First-principles data

crystal, space group, system, functional, remark, result
moncheite (PtTe2), -, uniaxial [11-20] strain of +1%, DFT-r2SCAN, -, DOS within ~0.2 eV of E_F 0.381 states/eV per atom; average electron speed at the Fermi level 5.106 10⁵ m/s; E(ε) − E(0) 0.891 meV atom⁻¹; uniaxial normal stress (compression negative) 1.075 GPa
tetragonal VRu2Zn, "P4/mmm, no. 123", -, DFT-PBEsol, -, DOS within ~0.2 eV of E_F 0.686 states/eV per atom; average electron speed at the Fermi level 3.504 10⁵ m/s
SrPt2SiAl, I-4m2, -, LAK, -, DOS within ~0.2 eV of E_F 0.446 states/eV per atom
tetragonal MnNi5P, "P4/mmm, no. 123", -, AM05, -, DOS within ~0.2 eV of E_F 0.422 states/eV per atom; DOS spin polarization near E_F 61.12 %; maximum site-projected spin moment 3.290 Bohr magnetons
tetragonal YSc5Al4, "P4/mmm, no. 123", -, DFT-HSE06, "doubtful: the average over energy may be far from the value at the Fermi level itself, and can even change the other way", DOS within ~0.2 eV of E_F 0.546 states/eV per atom
Ru, -, -, vdW-DF3-opt1, -, DOS within ~0.2 eV of E_F 0.813 states/eV per atom; average electron speed at the Fermi level 6.484 10⁵ m/s
tetragonal Ti4Cr, "I4/m, no. 87", (001) plane strained biaxially by +1.5%, DFT-PBEsol, -, DOS within ~0.2 eV of E_F 1.441 states/eV per atom; E(ε) − E(0) 4.522 meV atom⁻¹; mean in-plane stress (negative in compression) 3.007 GPa
hexagonal SrMg5, "P6/mmm, no. 191", -, HISS, -, DOS within ~0.2 eV of E_F 0.527 states/eV per atom; Hill-averaged shear modulus G_H 18.30 GPa; VRH Young's modulus 45.59 GPa; elastic modulus C11 47.25 GPa; elastic modulus C12 23.60 GPa; elastic modulus C13 15.07 GPa
hexagonal GaP, "P63/mmc, no. 194", external pressure of 2 GPa, mBEEF, -, DOS within ~0.2 eV of E_F 0.320 states/eV per atom; average electron speed at the Fermi level 7.352 10⁵ m/s
MgAgPdZn, F-43m, on the lattice of MgRhPdZn, r2SCAN-L, -, DOS within ~0.2 eV of E_F 0.308 states/eV per atom; average electron speed at the Fermi level 11.28 10⁵ m/s
tetragonal CoNiCu, "I4mm, no. 107", -, DFT-r2SCAN, -, DOS within ~0.2 eV of E_F 0.699 states/eV per atom; average electron speed at the Fermi level 3.913 10⁵ m/s; DOS spin polarization near E_F -61.29 %; maximum site-projected spin moment 1.978 Bohr magnetons
orthorhombic Ga2NSb, "Pmc21, no. 26", external pressure of 4 GPa, DFT-HSE06, -, DOS within ~0.2 eV of E_F 0.122 states/eV per atom
monoclinic Ta2VN3, "Cm, no. 8", fixed Ta2NbN3 cell, DFT (LDA), -, DOS within ~0.2 eV of E_F 0.092 states/eV per atom
hexagonal MoP, -, sheared by +1.5% between the [0001] and [11-20] axes, DFT-PBEsol, -, DOS within ~0.2 eV of E_F 0.387 states/eV per atom; average electron speed at the Fermi level 6.273 10⁵ m/s; ħω_p (directional average) 5.541 eV; ⟨ρλ⟩ (orientational average) 11.13 10⁻¹⁶ Ω m²; E(ε) − E(0) 1.791 meV atom⁻¹; τ 2.726 GPa
tetragonal Ir3Si, "I4/mcm, no. 140", -, DFT-PBEsol, -, DOS within ~0.2 eV of E_F 0.553 states/eV per atom
tetragonal TaCoGe, "P4/nmm, no. 129", fixed ZrCoGe cell, BEEF-vdW, -, DOS within ~0.2 eV of E_F 0.532 states/eV per atom